DFT results

compound  case  functional  remark  result
the aqueous cleavage of the Si-O bond of SiF3-OSi(OH)3 (a cluster model of SiO2) by NH2O⁻  3 further explicit waters, etchant at 1 mol/L, associative path  ωB97M-V/SMD//B3LYP-D4  this method missed its lab check  free energy of the pre-reaction complex with respect to the isolated reactants at 25 °C -39.7 kJ/mol; first transition-state free energy with respect to infinitely separated reactants (silicon–oxygen bond formation and hydrogen transfer, 25 °C) -30.0 kJ/mol; ΔG(INT1, adduct) at 25 °C relative to separated reactants -84.0 kJ/mol; relative free energy at 25 °C of the adduct formed as the second intermediate, with the sum of the isolated reactants set to zero -66.8 kJ/mol; ΔG(INT3, adduct) vs. separated reactants at 25 °C -97.4 kJ/mol; ΔG‡ of TS4 measured from the separated reactants at 25 °C (Si–O scission and H transfer) -44.0 kJ/mol
bare Ru(0001)  reaction [C6H15O3Si]* + RuCp2 → C5H5* + [C6H15O3Si]Ru(C5H5)* (RuCp2 = bis(cyclopentadienyl)ruthenium) at a full inhibitor layer of trimethoxy(propyl)silane (bound by Si(nPr)(OMe)3 → SiC6H15O3* + ½ H2; 1.9 per nm²), 1.57 nm² cell, gas at 10 Pa  transition-state theory on optB88-vdW//r²SCAN+rVV10  not checked against measurements; a structure isn't fully relaxed; from a constrained structure, not a true saddle; the final products' energy is unknown; with estimated vibrations  log10 of the net rate per site in s⁻¹ at 150 °C, ignoring competing reactions -43.4; log10 of the net rate per site in s⁻¹ at 250 °C, ignoring competing reactions -35.2; log10 of the net rate per site in s⁻¹ at 350 °C, ignoring competing reactions -29.6
atomic H adsorbed on bare IrO2(110)  coverage 0.83 per nm²  vdW-DF2  the same calculation in r2SCAN+rVV10 missed its lab check; the thin slab distorts  E_ads (negative for stable adsorption) -3.69 eV; adsorption energy using one-half the total energy of free H2 as the zero -1.24 eV
interstitial Cu in amorphous Ni55W45  relaxed from the largest voids, mean over sites  r²SCAN  not checked against measurements; a learned potential made the glass  heat of solution relative to bulk Cu 0.36 eV; formation energy of the saddle-point configuration of the lowest-barrier hop, with μ_Cu = E(bulk Cu) 2.15 eV